Mg₂FeO₄ (space group Cmmm) / r²SCAN+U / E_form -2.3 eV atom⁻¹
Sc₂Pt (space group Pnma) / DFT (r2SCAN) / E_form -1.1 eV atom⁻¹
VNiAs (space group Pnma) / DFT-PBEsol / E_form -0.5 eV atom⁻¹
Al₂VO₅ (space group Cmcm) / hybrid DFT (HSE06) / E_form -2.9 eV atom⁻¹
Dy₅Pb₃N (space group P6₃/mcm) / r²SCAN+rVV10 / E_form -1.0 eV atom⁻¹
Li₃FeIn₂O₆ (space group C2/m) / r²SCAN+U / E_form -2.0 eV atom⁻¹
LaBi3S6 (space group P21/m) / r²SCAN+rVV10 / E_form -1.0 eV atom⁻¹
Ca₅V₃O₁₂ (space group Pnma) / r²SCAN+U / E_form -3.0 eV atom⁻¹